RPBE on rescaled rev-vdW-DF2 geometries gives subsurface hydrogen occupying an interstitial position in Sc-terminated ScSi(010) (axes c < a < b, the most weakly bound atom of an adsorbed layer of 10.3 H atoms/nm² (6 per cell), with the others left on the surface, most stable site 2.15 to 4.3 Å deep) (remark: the same calculation in rev-vdW-DF2 missed its lab check on pure metals) an energy with respect to surface-adsorbed H of -0.08 eV.